DFT results

| formula | symmetry | case | method | remark | work function φ [eV] | expt. |
|---|---|---|---|---|---|---|
| Ti2Pt | - | (100) film, about 8 Å thick, with Rh for the outermost Pt | HISS | - | 3.53 | - |
| TiHfCN(110) slab | P4/mmm | 4.4 Å thick film | r²SCAN | - | 2.75 | - |
| NaCl-type indium monoarsenide(110) slab | - | 4.0 Å thick film | r²SCAN | - | 4.69 | InAs (F-43m): work function = 4.9 eV (single crystal, (110) face, cleaved facet) |
| LaRh2P2 | P4/nmm | (100) surface, 8.3 Å film | HSE | doubtful | 3.96 | - |
| Sc3Zn2In(101) slab | P4/mmm | 9.5 Å thick film | GGA-PBEsol | - | 3.63 | - |
| CaAs2(010) slab | P21/m | 5.7 Å thick film | GGA-PBEsol | - | 3.79 | - |
| Cr2InCl6(10-11) slab | P-31m | 12.7 Å thick film | GGA-PBEsol | - | 4.75 | - |
| Ti3Se2 | I4/mmm | atomically thin sheet, layer count 2 | r2SCAN+D3(BJ) | - | 4.28 | - |
| FeRh3Al2(101) slab | P4/mmm | 5.6 Å thick film | HSE | - | 4.14 | - |
| Hf2TiAl3 | P63/mmc | (10-10) surface, 9.2 Å film | HSE | - | 3.97 | - |
| TiSn2Pt2Se10 | C2/m | atomically thin sheet, layer count 2 | rVV10 | - | 5.58 | - |
| WPtNi(110) slab | I4mm | 7.7 Å thick film | GGA-PBEsol | - | 4.97 | - |
| KSrBi | - | (10-10)-oriented slab, about 10 Å thick, with arsenic in place of the outermost bismuth | GGA-PBEsol | - | 3.23 | - |
| Ti2VMoC4(11-20) slab | R3m | 7.5 Å thick film | r2SCAN+SOC | - | 3.96 | - |
| Ag4Zn5 | - | (100)-oriented slab, film thickness ~8 Å, {110}-oriented with respect to the parent cubic axes, Cu in place of the outermost Ag | optPBE-vdW | - | 4.31 | - |
| W3RuIr2(101) slab | P4/mmm | 8.0 Å thick film | r²SCAN | - | 4.64 | - |
| CuZnBi(110) slab | F-43m | 4.4 Å thick film | HISS | - | 3.35 | - |
| NbMnRuIr(110) slab | F-43m | 4.4 Å thick film | PBEsol+SOC | - | 4.54 | - |
| Sb3Se4 | R-3m | sheet, 1 layer | HSE12s | doubtful | 4.54 | - |
| BaScSn | P4/nmm | (100) surface, 7.4 Å film | EV93 | - | 2.72 | - |
| Au3Ga2Al | - | (001)-oriented slab, ~10 Å thick ({001} of the parent tetragonal lattice) | r2SCAN-L | - | 4.04 | - |
| NiZn13(100) slab | C2/m | 10.4 Å thick film | r²SCAN | - | 4.54 | - |
| YbCd2(10-10) slab | P63/mmc | 5.1 Å thick film | GGA-PBEsol | - | 3.24 | - |
| CaZn(110) slab | Pm-3m | 15.3 Å thick film | r2SCAN+rVV10 | - | 3.18 | - |